DFT results

K$_2$CdGeO$_4$ in No. 82 / DFT (PBEsol) / min. optical phonon freq. at Γ (imag. as negative): 77.97 1/cm / relative permittivity ε$_r$ (electronic contribution, averaged over directions): 3.280 / mean long-wavelength refractive index: 1.811 / birefringence Δn (n$_e$ − n$_o$): -0.029
Ir$_3$AgCu$_2$ in No. 156 / MACE-MPA-0 (machine-learned potential) / min. optical phonon freq. at Γ (imag. as negative): 34.76 1/cm
Nb$_2$Ru$_3$Sn$_2$ in No. 160 / PET-OMAD-S (machine-learned potential) / min. optical phonon freq. at Γ (imag. as negative): 107.3 1/cm
MnAlSi in No. 129 / DFT (PBEsol) / min. optical phonon freq. at Γ (imag. as negative): 174.1 1/cm
LiHfIrSi in F-43m / DFT (PBEsol) / min. optical phonon freq. at Γ (imag. as negative): 176.5 1/cm / relative permittivity ε$_r$ (electronic contribution, averaged over directions): 15.59 / mean long-wavelength refractive index: 3.948 / birefringence Δn (n$_e$ − n$_o$): 0.000
CrP$_2$ in No. 194 / DFT (PBEsol) / min. optical phonon freq. at Γ (imag. as negative): 116.2 1/cm
Ca$_7$Sb$_3$O$_2$ in No. 139 / DFT (PBEsol) / min. optical phonon freq. at Γ (imag. as negative): 56.74 1/cm
Sr$_6$SnSiNF in No. 216 / DFT (PBEsol) / min. optical phonon freq. at Γ (imag. as negative): -36.80 1/cm
Ag$_5$Ge in No. 12 / PET-MAD-S 1.6 (machine-learned potential) / min. optical phonon freq. at Γ (imag. as negative): 48.86 1/cm
MgLa$_3$N in No. 47 / SevenNet-0 (machine-learned potential) / min. optical phonon freq. at Γ (imag. as negative): -121.6 1/cm
NaAuI6 in P-1 / PET-OMAD-S (machine-learned potential) / min. optical phonon freq. at Γ (imag. as negative): 26.90 1/cm
MgLi$_2$SiTe$_4$ in No. 121 / DFT (PBEsol) / min. optical phonon freq. at Γ (imag. as negative): 40.98 1/cm / optical absorption threshold at 10 per micron: 2.212 eV / reflectance (589 nm): 28.10 % / RI at 589 nm: 3.214 / absorption index k at 589 nm: 0.352 / RI at 193 nm: 1.658
Ag2CuAl2 in I4/mmm / SevenNet-0 (machine-learned potential) / min. optical phonon freq. at Γ (imag. as negative): 71.72 1/cm
RbBrCl2 in R-3m / DFT-LDA / min. optical phonon freq. at Γ (imag. as negative): 69.82 1/cm
Ag2CdPbO4 in P2/m / MACE-MPA-0 (machine-learned potential) / min. optical phonon freq. at Γ (imag. as negative): -31.02 1/cm
MoNi3Ag4 in R3m / EAM (force field) / min. optical phonon freq. at Γ (imag. as negative): 33.61 1/cm